HSE06 gives trigonal MgCa2S3 (P-3m1) a calculated bandgap energy of 3.57 eV. r2SCAN gives tetragonal AlPd6Sb (P4/mmm) a shear modulus G of 63.2 GPa, a Young's modulus of 169 GPa, a Poisson ratio of 0.34, a density of 10.6 g/cm3, a K of 173 GPa and a universal anisotropy index A^U of 0.30. r2SCAN gives tetragonal CuFeTi4 (P4/mmm) an absorption cross section per unit volume of a small sphere in water from 400 to 700 nm of 12 μm²/μm³ and an absorption cross section per unit volume of a small sphere in water from 700 to 1350 nm of 3.9 μm²/μm³. r2SCAN+rVV10 gives RbTbTe2 (R-3m) a mean atoms-in-molecules (AIM) basin volume for Rb of 29.6 Å3, a mean atoms-in-molecules (AIM) basin volume for Tb of 18.5 Å3 and a mean atoms-in-molecules (AIM) basin volume for Te of 49.7 Å3. r2SCAN gives cubic MnWVTi (F-43m) a mean atoms-in-molecules (AIM) basin volume for Ti of 9.8 Å3, a mean atoms-in-molecules (AIM) basin volume for V of 11.5 Å3, a mean atoms-in-molecules (AIM) basin volume for W of 20.3 Å3 and a mean atoms-in-molecules (AIM) basin volume for Mn of 14.3 Å3. r2SCAN gives monoclinic Gd5O10Te2I3 (C2/m) a nearest-neighbour bond length d(Te–O) of 1.85 Å, a nearest-neighbour bond length d(Gd–O) of 2.21 Å and a nearest-neighbour bond length d(Gd–I) of 3.29 Å. HSE06 predicts that monoclinic Zr2O9As2 (C2/m) has a calculated bandgap energy of 6.36 eV. r2SCAN + spin-orbit coupling predicts that tetragonal MgK2H2F2 (I4/mmm) has a r2SCAN+SOC band gap of 4.01 eV. r2SCAN+rVV10 shifted to the HSE06 gap gives C15H15N3OS (P-1) a refractive index at 589 nm at 53° to the c axis of 1.67, a refractive index at 589 nm at 47° to the c axis of 2.01 and a n (λ = 589 nm, E at 35° to b) of 2.32. r2SCAN gives Ru4RhGa5 (P4/mmm) a normalized volume derivative of the magnetic moment, (V/M)(dM/dV) of 14.6 and a K of 222 GPa. r2SCAN+rVV10 gives monoclinic Ga2InNaI4 (P2/m) a conduction-band effective mass of 0.29 mₑ. r2SCAN predicts that cubic Sc6MgSe8 (Fm-3m) has an elastic tensor component C11 of 178 GPa, an elastic tensor component C12 of 27.4 GPa and an elastic tensor component C44 of 37.8 GPa.